{"compound": "zincblende CdSe", "experimental value": "CdSe (P63mc): bulk modulus = 53 GPa", "method": "DFT (PBEsol)", "bulk modulus [GPa]": 53}